First-principles data

According to rVV10, NbPt2SSe5 (space group P3m1) has a lowest Γ-point phonon frequency excluding acoustic modes (imaginary reported as negative) of 23.61 cm-1. At the rVV10 level, CaClI (space group C2/m) (uniaxial strain ∥ [001]: +1.5%) (remark: without LO-TO splitting) shows a maximum zone-center phonon frequency (no LO-TO splitting) of 234 cm-1.